Simulation summary

LAK on r²SCAN geometries gives an H atom (neighbours Ga at 1.59 Å (which has 3 O), Zn at 1.82 Å (3 O); nearest O at 2.62 and 2.88 Å) at an O vacancy holding two H (charge +1; as two H on metals; the missing O was bonded to 2 Ga and 1 Zn; nearest metals Ga at 1.7 Å, Zn at 1.8 Å, Ga at 2.9 Å, Zn at 3.5 Å and Zn at 3.5 Å) in amorphous gallium-zinc oxide (1:5 Ga:Zn) (remark: a learned potential made the glass; this form is never the stable one in HSE06) a net s spin on the atom (in its PAW sphere) of 0.011 electrons.
HSE06 on r²SCAN+rVV10 geometries gives perovskite BaSnO3 ((001) film at +2% biaxial strain, space group P4/mmm) (remark: not checked against measurements) a calculated band gap of 2.25 eV.
r²SCAN+rVV10 gives the etch step *ZnF2 + *O + HF(g) + H2O(g) → *ZnF2-F + *O-H + H2O(g) (HF splitting its H-F bond over ZnF2 and O, with H2O as the proton's relay) on fluorinated wurtzite ZnO(0001), with 5.6 bridging F per nm² (1.08 nm² slab cell) (remark: the polar slab has an unscreened field) a Bader charge of the reacting Zn atom at the transition state of 1.41 e and a Bader charge of the reacting F atom at the transition state of -0.78 e.
HSE06 on r²SCAN geometries gives an O atom (bonded to 2 In, 1 Ga and 1 Zn; 2.47 Å from the defect) at interstitial H (charge -1; as H on metal; nearest metals Ga at 1.8 Å, In at 2.0 Å, Ga at 2.9 Å, In at 2.9 Å and In at 3.0 Å) in InGaZnO4 in the amorphous state (remark: such values missed their lab check; a learned potential made the glass; usually not the lowest form at this charge) a quadrupole coupling C_Q of ¹⁷O of -3.48 MHz.